Calculated properties

triclinic ordered GaP0.5As0.5 (P1), neutral As interstitial, 32-atom supercell, elemental reference states
functional: r2SCAN+D4
ΔE_f: 4.09 eV

trigonal CaCsSbCl6 (P312), neutral vacant Cl site, 27-atom supercell, elemental reference states
functional: PBEsol
ΔE_f: 2.92 eV

tetragonal Ag5AuTe8 (I-4), neutral Ag interstitial, 28-atom supercell, elemental reference states
functional: LDA
remark: doubtful: it includes the strain energy of another functional's geometry
ΔE_f: 0.11 eV

rhombohedral Hf2CSn (R-3m), neutral vacant C site, 28-atom supercell, elemental reference states
functional: r2SCAN
ΔE_f: 3.32 eV

tetragonal CuPt3Sc2Si4 (P-4m2), neutral Si-on-Pt antisite (5-fold site), 40-atom supercell, elemental reference states
functional: HSE06
remark: doubtful: it includes the strain energy of another functional's geometry
ΔE_f: 2.43 eV

Ga8TeSe3S4 (Pm), neutral Se vacancy (site 1 of 3), 32-atom cell, from the pure elements
functional: r2SCAN+D4
ΔE_f: 3.32 eV

trigonal InZr3CN (P-3m1), neutral vacant N site, 36-atom supercell, elemental reference states
functional: HSE06
remark: doubtful: it includes the strain energy of another functional's geometry
ΔE_f: 3.37 eV

trigonal SnTaSSe3 (P3m1), neutral Sn-on-Ta antisite, 24-atom supercell, elemental reference states
functional: HSE06+D3(BJ)
remark: doubtful: it includes the strain energy of another functional's geometry
ΔE_f: 1.02 eV

rhombohedral W7Nb (R-3m), neutral vacant Nb site, 32-atom supercell, Nb-rich conditions
functional: HSE06
remark: doubtful: it includes the strain energy of another functional's geometry
ΔE_f: 4.80 eV

monoclinic CoLa4Cl5 (C2/m), neutral Cl interstitial, 30-atom supercell, elemental reference states
functional: PBEsol
ΔE_f: -2.98 eV

Mo10Si5P (C2), neutral Mo vacancy (6-fold site), 32-atom cell, from the pure elements
functional: r2SCAN+SOC
ΔE_f: 1.12 eV

monoclinic Ni2Zr3Si4 (C2/m), neutral vacant Zr site (12-fold site), 27-atom supercell, elemental reference states
functional: r2SCAN+rVV10
ΔE_f: 4.32 eV